Simulation summary

Ag2ZnCl4 (I-4) was studied in r²SCAN+SOC, where its formation energy equals -0.93 eV per atom. Within HSE06, ScPt2Al (P63/mmc) (remark: doubtful: it includes the strain energy of another functional's geometry) is found to have a formation energy of -1.34 eV per atom. Within r²SCAN+SOC, titanium niobium carbide (TiNb5C3) (P31m, trigonal) is found to have a formation energy of -0.65 eV per atom. Within PBEsol, vanadium molybdenum aluminum carbide (V3Mo3Al2C4) (P3m1, trigonal) is found to have a formation energy of -0.33 eV per atom. Tl2AsBi (I-42d) was studied in r2SCAN, where its formation energy equals 0.12 eV per atom. the Nb-W-Mo compound Nb2WMo (P4/mmm, tetragonal) was studied in MACE-MPA-0 (machine-learned potential), where its formation energy equals -0.08 eV per atom. Within r²SCAN+D3(BJ), GaCd2NaSe2S2 (Fmm2, orthorhombic) is found to have a formation energy of -0.94 eV per atom. LiZn2AlO4 (I-42m) was studied in rMS-RPBEl, where its formation energy equals -1.92 eV per atom.